orthorhombic Be5HgI12 (No. 23) was studied in r2SCAN, where its computed band gap equals 2.66 eV. Within GW (G0W0@r²SCAN), Cs4SnO4 (C2/c) (start: r²SCAN) is found to have a computed band gap of 4.65 eV. Within r2SCAN, monoclinic BaKS3Y (No. 12) is found to have a computed band gap of 2.67 eV. Within r2SCAN, trigonal MnN9Si4Ta2 (No. 156) is found to have a computed band gap of 0.00 eV. monoclinic CdCsSeTe2Tl (No. 9) was studied in r²SCAN+rVV10, where its computed band gap equals 0.82 eV. Within HSE06, monoclinic Au2CdS4Sn (No. 13) is found to have a computed band gap of 1.35 eV. Within HSE06, orthorhombic Ba2Bi2Zn (No. 72) (remark: without spin-orbit coupling) is found to have a computed band gap of 0.55 eV. Within TASK, Si8H3Br3 (P63) is found to have a computed band gap of 2.83 eV. Within DD-r²SCANH with spin-orbit coupling, monoclinic AlN3SiZn (No. 8) is found to have a computed band gap of 4.67 eV. Within HSEsol, rhombohedral thallium bismuth selenide (TlBiSe2) (No. 166) is found to have a computed band gap of 0.39 eV. Within DD-RSH-CAM with spin-orbit coupling, tetragonal AgGaSe4Zn2 (No. 121) is found to have a computed band gap of 2.27 eV. Within HSE06, tetragonal ordered MgTe0.8S0.2 (No. 119) is found to have a computed band gap of 3.06 eV. Within r²SCAN+rVV10, triclinic CaNa8O12PdSc4 (No. 2) is found to have a computed band gap of 2.55 eV. trigonal GaNOZn (No. 156) was studied in r2SCAN, where its computed band gap equals 1.70 eV. Within DD-r²SCANH with spin-orbit coupling, tetragonal ordered In0.25Ga0.25Al0.5N (No. 115) is found to have a computed band gap of 3.50 eV. orthorhombic niobium tetraiodide (NbI4) (No. 36) was studied in HSE06, where its computed band gap equals 1.01 eV. trigonal Co4MnSb2SnZr2 (No. 156) was studied in r2SCAN, where its computed band gap equals 0.00 eV. Within HSE06, tetragonal CuK2O7V2 (No. 113) is found to have a computed band gap of 3.65 eV. Rb10Cu2Cd3Sn3Sb2 (Cmcm) was studied in HSE06, where its computed band gap equals 0.55 eV. Within r2SCAN, cubic silica (SiO2) (No. 217) is found to have a computed band gap of 6.52 eV. In experiments on SiO2 (quartz, P3121), the band gap is 9.0 eV (approximate). hexagonal DyS6Ta3 (No. 182) was studied in HSE06 (remark: 4f levels left out), where its computed band gap equals 0.87 eV. Within r2SCAN, orthorhombic B14Ir2W5 (No. 59) is found to have a computed band gap of 0.00 eV. Within r2SCAN, orthorhombic Bi2Cs2Zr (No. 72) is found to have a computed band gap of 0.46 eV. cubic F6HgRbZn (No. 216) was studied in r2SCAN, where its computed band gap equals 0.00 eV. tetragonal AlGaMgO4 (No. 91) was studied in HSE06, where its computed band gap equals 5.60 eV. Within HSE06, orthorhombic Gd3NiSb3 (No. 44) is found to have a computed band gap of 0.00 eV. Within HSE06, α-CF4 (C2/c) is found to have a computed band gap of 11.71 eV. Te8S (C2) was studied in HSE06, where its computed band gap equals 1.09 eV. Within HSE06, orthorhombic AlF6NOZn (No. 62) is found to have a computed band gap of 4.31 eV. GeTe2Se2S6O18F6 (P-1) was studied in HSE06+D3, where its computed band gap equals 2.11 eV. Within HSE06, tetragonal AlAuLi2Sb2 (No. 122) is found to have a computed band gap of 0.71 eV. trigonal C2Cu2F6O2Si (No. 147) was studied in r²SCAN+U+rVV10, where its computed band gap equals 4.08 eV.